Simulation summary

amorphous mixed oxide of indium, gallium and zinc in the atomic proportions 3:2:1, In atom (bonded to 5 O; 3.93 Å from the defect) at an O vacancy (charge 0; the missing O was bonded to 3 In and 1 Ga; nearest metals Ga at 1.6 Å, In at 2.0 Å, In at 2.6 Å, In at 2.6 Å and In at 3.6 Å)
functional: LAK on r²SCAN geometries
remark: such values missed their lab check, which had only other elements; a learned potential made the glass
¹¹⁵In C_Q: -273 MHz

amorphous In2O3, In atom (bonded to 6 O; 2.34 Å from the defect) at interstitial H (charge -1; as a hydroxyl; nearest metals In at 2.3 Å, In at 2.7 Å, In at 2.7 Å, In at 2.8 Å and In at 3.1 Å)
functional: HSE06 on r²SCAN geometries
remark: such values missed their lab check, which had only other elements; a learned potential made the glass; it may ionize in a larger cell; metals trap two of the electrons, and in HSE06 such forms are almost never as stable as charge +1; includes a lasting rearrangement of the glass
¹¹⁵In C_Q: 89 MHz

amorphous mixed oxide of indium, gallium and zinc in the atomic proportions 2:3:1, In atom (bonded to 6 O at 2.08 to 2.41 Å) (the higher in coupling of 2 such), melt-quench model no. 5, without defects
functional: HSE06 on r²SCAN geometries
remark: such values missed their lab check, which had only other elements; a learned potential made the glass
¹¹⁵In C_Q: 406 MHz

amorphous In-Zn oxide (In:Zn = 5:1), In atom (bonded to 4 O; to 5 O without the defect; 1.88 Å from the defect) at an O vacancy (charge 0; the missing O was bonded to 3 In; nearest metals In at 1.6 Å, In at 1.9 Å, In at 2.1 Å, In at 3.6 Å and In at 3.6 Å)
functional: r²SCAN
remark: such values missed their lab check, which had only other elements; a learned potential made the glass
¹¹⁵In C_Q: 278 MHz
asymmetry parameter η of the electric field gradient tensor: 0.43

amorphous indium zinc oxide with an atomic In:Zn ratio of 2:1, In atom (bonded to 6 O; 3.76 Å from the defect) at an O vacancy holding one H (charge +1; as H on metal; the missing O was bonded to 3 In; nearest metals In at 2.1 Å, In at 2.2 Å, In at 2.5 Å, Zn at 3.1 Å and Zn at 3.1 Å)
functional: LAK on r²SCAN geometries
remark: such values missed their lab check, which had only other elements; a learned potential made the glass
¹¹⁵In C_Q: 201 MHz

amorphous mixed oxide of indium, gallium and zinc in the atomic proportions 3:1:1, In atom (bonded to 4 O; to 5 O without the defect; 2.58 Å from the defect) at an O vacancy (charge +2; the missing O was bonded to 4 In; nearest metals In at 2.2 Å, In at 2.6 Å, In at 2.7 Å, In at 3.1 Å and In at 3.6 Å)
functional: r²SCAN
remark: such values missed their lab check, which had only other elements; a learned potential made the glass
¹¹⁵In C_Q: 289 MHz
asymmetry parameter η of the electric field gradient tensor: 0.40

a-InGaZnO₄ (low density, 5.53 g/cc), In atom (bonded to 5 O; 3.00 Å from the defect) at interstitial H (charge +1; as a hydroxyl; nearest metals In at 2.7 Å, In at 2.8 Å, In at 3.0 Å, Ga at 3.2 Å and Ga at 3.3 Å)
functional: LAK on r²SCAN geometries
remark: such values missed their lab check, which had only other elements; a learned potential made the glass; includes a lasting rearrangement of the glass
¹¹⁵In C_Q: 268 MHz

amorphous mixed oxide of indium, gallium and zinc in the atomic proportions 1:4:1, In atom (bonded to 5 O at 2.12 to 2.18 Å), melt-quench model no. 5, without defects
functional: HSE06 on r²SCAN geometries
remark: such values missed their lab check, which had only other elements; a learned potential made the glass
¹¹⁵In C_Q: -198 MHz